Formula  Symmetry  System  Theory  Remark  Fermi-contact hyperfine coupling a for silicon-29 [MHz]  Silicon-29 dipolar hyperfine coupling constant (A∥ − A_iso)/2 [MHz]
4H-SiC  P63mc, No. 186  Cl–Si defect pair (Cl_C–Si_C), 4H polytype, charge +2, spin 1/2, on the hexagonal site of C and the quasi-cubic site of C, about Cs symmetry, nucleus: Si with 4 Si at 2.13 to 2.17 Å, part of the defect, 3.41 Å from the atom with the most spin  HSE06  the isotropic part lacks core polarization  1.16  -0.15